Simulation summary

Crystal & Symmetry & System & Method & Remark & Result \\
\hline
polar Pca2₁ phase of ZrO2 with 3.12 cat.% La and F on 1.56% of anion sites & - & fully relaxed, single Zr31LaO63F SQS & r2SCAN+rVV10 & - & effective coordination number of La 7.0; mean bond length of La 2.362 Å; effective coordination number of Zr 6.7; mean bond length of Zr 2.148 Å; effective coordination number of O 3.4; mean bond length of O 2.149 Å \\
a-In-Ga-O (cation ratio In:Ga = 3:1) & - & O atom (bonded to 2 In and 1 Ga; 2.73 Å from the defect) at an O vacancy holding one H (charge -1; as H on metal; the missing O was bonded to 2 In and 2 Ga; nearest metals Ga at 2.0 Å, In at 2.2 Å, In at 2.4 Å, Ga at 2.5 Å and Ga at 3.3 Å) & r2SCAN meta-GGA & such values missed their lab check; a learned potential made the glass; it may ionize in a larger cell; metals trap two of the electrons, and in HSE06 such forms are almost never as stable as charge +1; includes a lasting rearrangement of the glass & quadrupole coupling C_Q of ¹⁷O 4.82 MHz; field-gradient asymmetry η 0.44 \\
reaction ZrOCl(g) + e⁻ → ZrCl⁺(g) + O(g) + 2e⁻ & - & - & CCSD(T)//ωB97X-D3(BJ) & not checked against measurements; some of this molecule's thresholds have a large triples correction & thermochemical threshold energy at 0 K 14.56 eV \\
[CH3][N]1[Si]2[N]([CH3])[C]12[CH3] adsorbed on Ir(111) & - & - & rev-vdW-DF2 & - & shortest bond from adsorbate Si to surface Ir 2.33 Å; longest C-N bond length within the adsorbate 1.44 Å; longest N-Si bond length within the adsorbate 1.88 Å; Si-C bond length within the adsorbate 2.32 Å; C-C bond length within the adsorbate 1.49 Å \\
H2 adsorbed on Ru(10-15) & - & - & detailed balance with unit sticking on optB88-vdW//rev-vdW-DF2 & the same calculation in rev-vdW-DF2 missed its lab check on binding energies & log10 of the desorption rate constant in s⁻¹ (200 °C) 8.6; log10 of the desorption rate constant in s⁻¹ (300 °C) 9.5; log10 of the desorption rate constant in s⁻¹ (400 °C) 10.1 \\
bare MgO(100) & - & surface Mg atom (bonded to 5 O, and to N of the adsorbate; level with the adsorbate-free surface's top heavy atom) beside reacted trisilylamine (rearranged), coverage 0.71 per nm² & r2SCAN on r2SCAN+rVV10 geometries & other products may be lower & Bader charge of Mg (ground state) 1.66 e; Bader charge of Mg (with the core hole, counting its charge) 2.27 e \\
clean (001)-oriented C54 TiSi2 surface & - & F atom (bonded to H, and to Ti of the surface) of intact adsorbed HF, areal coverage of 0.64 per square nanometer & PBEsol ΔSCF on r2SCAN+rVV10 geometries & not checked against measurements; the thin slab distorts; the surface is metastable, as it has a lower form & core-level F 1s binding-energy shift (relative to F bonded to H in gaseous HF, after adding the adsorbate-free surface's work function) -3.79 eV \\
GaSb & F-43m & antiphase boundary on (110), under 3% compressive strain along the plane's normal, counting the work against that constant stress & r2SCAN meta-GGA & not checked against measurements & fault energy 204 mJ/m² \\
H-covered Ge(100)-(2×1) at 1 ML (one H per dimer atom) & - & reaction Ge-H* + SiH3(NiPr2) → Ge-SiH3* + HNiPr2 (ligand exchange on a hydrogen-ended surface), cell cross-section 1.28 nm² parallel to the surface & r2SCAN+rVV10 & not checked against measurements & activation barrier (from the adsorbed state) 0.56 eV; transition-state energy (relative to the separated reactants) 0.10 eV; reverse barrier (from the adsorbed products) 0.51 eV; overall barrier (largest rise from any state to a later one, desorption included) 0.56 eV \\
zinc-blende Ge0.5Si0.5 & - & In at the Ge position, modeled as ordered, q = -1 defects at 1E20/cm³, no phonon scattering by electrons or holes & r2SCAN + T-matrix and Boltzmann transport & this method missed its lab check on dopants that give free carriers; the real, disordered material conducts heat much less well & reduction of the lattice thermal conductivity at 300 K 52 %; added thermal resistivity at 300 K 8.6 m K/kW \\
Mo(110)-(2×1)-O (θ = 1/2, 3-fold hollow sites) & - & P atom (bonded to 3 H, and to Mo of the surface) of intact adsorbed PH3, areal coverage of 0.89 per square nanometer & r2SCAN+rVV10 & - & bond length P-H 1.41 Å; bond length P-Mo (to the surface) 2.50 Å; height above the adsorbate-free surface's top heavy atom 1.4 Å \\
amorphous HfO2 with 6.7 OH per 100 Å² of surface & - & reaction [C5HF6O2]* + HfCp(NMe2)3 → NMe2* + [C5HF6O2]Hf(C5H5)(NMe2)2* (HfCp(NMe2)3 = (cyclopentadienyl)tris(dimethylamido)hafnium) at a full inhibitor layer of hexafluoroacetylacetone (enol) (bound by Hhfac + OH* → C5HO2F6* + H2O; 2.5 per nm²), less one molecule per cell,, cell footprint 1.19 nm² & optB88-vdW//r2SCAN+rVV10 & not checked against measurements; one patch of a glass that a learned potential made; the reference layer relaxed to a lower form & reaction energy (from the separated reactants to the adsorbed products) -0.43 eV \\
polar orthorhombic (Pca21) HfO2 with C on 3.12% of the cation sites & - & stress-free, one quasi-random Hf31CO64 cell & r2SCAN meta-GGA & not checked against measurements & mean optical permittivity 4.63 \\
wurtzite cadmium selenide & P63mc & interstitial Na, using elemental reference phases for the atomic chemical potentials & r2SCAN+rVV10 with HSE06 band edges & a lower state may be missing; not checked against measurements & formation energy with Fermi level in mid gap -1.54 eV; most stable charge with Fermi level in mid gap 1 e \\
gaseous P4 & - & name: tetraphosphorus & CCSD(T)//ωB97X-D3(BJ) & not checked against measurements & adiabatic ionization energy 9.12 eV; adiabatic electron affinity 0.22 eV; anion vertical detachment energy 1.27 eV \\
amorphous SiO2 with 4.1 OH per nm² & - & HfI4 adsorbed on a full inhibitor layer of (dimethylamino)trimethylsilane (bound by SiMe3(NMe2) + H* → SiC3H9* + C2H7N; 2.8 per nm²), 1.45 nm² cell & r2SCAN+rVV10 & one patch of a glass that a learned potential made; the slab has a lower form & shortest distance from the molecule's I to an inhibitor's H 3.05 Å; height of the precursor's Hf above the undisturbed layer's top heavy atom 2.1 Å; net Bader charge of the adsorbed molecule 0.04 e \\
Al,Ta-codoped polar orthorhombic HfO2 (Pca2₁) with 6.25% Al and 6.25% Ta on the cation sites & - & stress-free, single Hf28Al2Ta2O64 special quasirandom structure, collective polarization reversal through the Pbcm intermediate with oxygen crossing the cation planes & r2SCAN meta-GGA & not checked against measurements & switching barrier 172.5 meV per formula unit; energy of the reversed state relative to the start, with the dopants left in place 2.0 meV per formula unit; spontaneous polarization (half the charge switched along c) 76.8 μC/cm² \\
H interstitial in a TiN(001)/amorphous Ta2O5/TiN(001) stack & - & N = 8.6×10¹³ cm⁻², 1.1 Å from the electrode's outermost plane at interface 1 & LAK & one site in one model; the oxide holds a little charge at the Fermi level; only its sign was checked against measurements & shift of the electron barrier (positive if the effective work function rises) -0.03 eV \\
the aqueous cleavage of the Si-O bond of Si(OSiH3)3-OH (a cluster model of SiO2) by acid hydrolysis with H3O⁺ & - & 3 further explicit waters, etchant at 1 mol/L, associative path & r2SCAN-D4/SMD//B3LYP-D4 & this method missed its lab check; probably too high, as the hydronium must stay beside the bond & Gibbs energy of the reactant complex relative to the separated reactants (25 °C) 31.8 kJ/mol; Gibbs energy of the intermediate relative to the separated reactants (adduct, 25 °C) 74.2 kJ/mol; Gibbs energy of the second transition state relative to the separated reactants (Si-O breaks, 25 °C) 79.7 kJ/mol; Gibbs energy of the product complex relative to the separated reactants (25 °C) 33.7 kJ/mol \\
F at the Σ9 (221)[1-10] symmetric tilt grain boundary in fcc Rh & - & substituting for Rh, 1.15 solute atoms per nm² & r2SCAN meta-GGA & - & shortest F-Rh distance 2.05 Å; Bader charge of the F solute -0.68 e; expansion normal to the boundary, relative to the clean one -0.03 Å \\
cubic nickel monoaluminide & Pm-3m & freestanding 1.07-nm-thick (111)-oriented thin film, atomic layers: 13, termination: Al on both faces & RPBE on rescaled r2SCAN geometries & this method missed its lab check on elements' work functions & work function 4.11 eV \\
ligand-exchange equilibrium [MoO2(O2)(H2O)2] + H2O2 ⇌ [MoO(O2)2(H2O)2] + H2O in water & - & ligand, in any protonation state: peroxide & PBE0-D3(BJ)/SMD//B3LYP-D4 with 12 explicit outer waters & not checked against measurements, and ωB97M-V/SMD's mean absolute error on binding constants is 1.8 log units & log10 of the equilibrium constant at 25 °C 4.3 \\
otherwise clean Si(001)-2×1 & - & reaction Ga(C2H5)2* → GaC2H5* + H* + C2H4(g) (β-hydride elimination; the group's β H atom goes to a surface Si atom that is three or more bonds from its site) at the two atoms of one dimer (Si-Ga(C2H5)2 and Si-H), 2.36 nm² cell & rev-vdW-DF2//r2SCAN+rVV10 & not checked against measurements; the surface rearranged as it relaxed & desorption energy of the gaseous product 0.36 eV \\
the reactant complex of the gas-phase ligand exchange Ir(MeCp)(chd) + Al(CH3)3 → Ir(CH3)(chd) + Al(MeCp)(CH3)2 & - & singlet; chd: 1,3-cyclohexadiene & PW6B95-D3(BJ)//ωB97X-D3(BJ) & not checked against measurements & enthalpy at 298 K relative to the separated reactants -34.5 kJ/mol \\
gas-phase dissociative ionization e⁻ + HfPh(OMe)3 → Hf(OMe)3⁺ + Ph + 2 e⁻ & - & - & B2GP-PLYP-D3(BJ)//ωB97X-D3(BJ) & not checked against measurements & thermochemical threshold energy at 0 K 9.86 eV \\
EtOH adsorbed on a free sheet of graphene & - & non-dissociative adsorption, θ = 0.77 nm⁻² & rev-vdW-DF2//r2SCAN+rVV10 & - & adsorption energy (negative if bound) -0.26 eV \\
Si3Ge (P-4m2) doped with boron to 2.5×10²⁰ cm⁻³ (0.694% of the silicon sites) & - & ordered alloy, periodic array of neutral dopants, site beside 4 Si, at the undoped r2SCAN lattice, site symmetry -42m, no spin-orbit coupling & LAK on r2SCAN geometries & not checked against measurements; another form is close in energy, and other methods may prefer it & number of free holes per dopant 1 \\
amorphous In-Ga-Zn oxide (In:Ga:Zn = 1:3:2) & - & Ga atom (bonded to 4 O at 1.84 to 1.87 Å), defect-free, quenched sample 1 & LAK on r2SCAN geometries & such values missed their lab check; a learned potential made the glass; the sign means little, as η is near 1 & quadrupole coupling C_Q of ⁷¹Ga -17.2 MHz \\
gas-phase ion-pair formation e⁻ + MoCl5(NHMe) → MoCl4(NHMe)⁺ + Cl⁻ + e⁻ & - & - & r2SCAN-D4//ωB97X-D3(BJ) & not checked against measurements & thermochemical threshold energy at 0 K 6.50 eV \\
D022-TiGa3 & - & - & DFT (PBEsol) & not checked against measurements & Fermi surface area summed over both spins 21.4 Å⁻²; mean Fermi velocity 6.30 ×10⁵ m/s; density of states at the Fermi level 0.345 states/(eV atom) \\
orthorhombic disilicon dinitride oxide & Cmc21 & O vacancy, net spin moment: 1 μB for charge -1, 0 μB for charge -2 & HISS & this method missed its lab check & transition level above valence band (-1/-2) 6.99 eV; transition level below conduction band (-1/-2) 0.44 eV \\
Lu,Nb-codoped polar orthorhombic ZrO2 (Pca2₁) with 3.12% Lu and 3.12% Nb on the cation sites & - & stress-free, single Zr30LuNbO64 special quasirandom structure, collective polarization reversal through the nonpolar tetragonal intermediate & DFT-LDA & not checked against measurements & switching barrier 37.4 meV per formula unit; energy of the reversed state relative to the start, with the dopants left in place -1.0 meV per formula unit; spontaneous polarization (half the charge switched along c) 56.5 μC/cm² \\